{"formula": "the gas-phase reaction Si(CH2SiMe3)F3 → SiF3 + CH2SiMe3", "xc": "r2SCAN-D4//PBE0-D3(BJ)", "bond dissociation enthalpy at 298 K [kJ/mol]": 401.2}
{"formula": "gas-phase reaction VCl3(hmds) → VCl3 + hmds", "case": "hmds: bis(trimethylsilyl)amido", "xc": "r2SCAN-D4//PBE0-D3(BJ)", "remark": "not checked against measurements", "bond dissociation enthalpy at 298 K [kJ/mol]": 323.5}
{"formula": "the gas-phase reaction Ti(NH2)3(NMe2) → Ti(NH2)3 + NMe2", "xc": "PBE0-D3(BJ)", "remark": "not checked against measurements", "bond dissociation enthalpy at 298 K [kJ/mol]": 298.2, "reaction entropy at 298 K and 1 bar [J/(mol K)]": 181}
{"formula": "the gas-phase reaction PtCl2(PMe3)2 → PtCl2(PMe3) + PMe3", "xc": "CCSD(T)//PBE0-D3(BJ)", "remark": "not checked against measurements", "bond dissociation enthalpy at 298 K [kJ/mol]": 205.9}